DFT results

We ran r2SCAN+SOC on Y at the Sc position (site 3 of 4) in Sc-Ga compound Sc5Ga3 (C2/m, monoclinic) (1 of 20 replaced) and found that its density of states within about 0.4 eV of the Fermi energy is 0.790 states/eV per atom.
When Ba4SiGeTe8 (Pm, monoclinic) is calculated with DFT (PBEsol), the E_f is -1.04 eV/atom.
When InAl5P2BiAs3 (P1, triclinic) is calculated with r2SCAN meta-GGA (remark: doubtful), the conduction-band effective mass is 0.34 m₀.
When Sb at the Se position (site 2 of 2) in Cd2Mg2Se3Te (C2, monoclinic) (1 of 12 replaced) is calculated with r2SCAN meta-GGA, the substitutional energy is 2.94 eV.
When a (100)-oriented film of calcium indium nitride CaInN (thickness: approx. 11 Å, indexing: ordered cell) is calculated with DFT (PBEsol), the density of states within about 0.2 eV of the Fermi energy is 0.155 states/eV per atom.
We ran MACE-MPA-0 (machine-learned potential) on Ba substituting for Cs (18-fold site) in Cs2PdBi2 (C2/c) (1 in 12) (remark: doubtful) and found that its substitutional energy is -0.37 eV.
We ran r2SCAN meta-GGA on the (100) surface plane of Ca-Ag-Sn compound CaAg2Sn (Pmmn, orthorhombic) (t_film = 12.2 Å) and found that its γ_surf is 0.85 J m-2.
When a Fr2N2Br(010) slab (C2/m, monoclinic) (t_film = 9.9 Å) is calculated with r2SCAN meta-GGA, the electron affinity is 1.36 eV.
We ran r2SCAN+rVV10 on a neutral vacant Se site (site 1 of 5) in a sheet of Ga5InTeSe5 (cell size N_atoms = 36) (remark: doubtful) and found that its ionisation energy is 5.58 eV.
When Co7Pd3 (P-6m2) is calculated with EAM (force field), the compression modulus is 175 GPa.
We ran DFT (PBEsol) on SnGe2SiSeS7 (P1, triclinic) and found that its volume is 24.6 Å3/atom.
When a MnIn2TeO8(010) slab (Cmmm, orthorhombic) (t_film = 10.4 Å) is calculated with HSE06 hybrid DFT, the ionisation energy is 8.27 eV.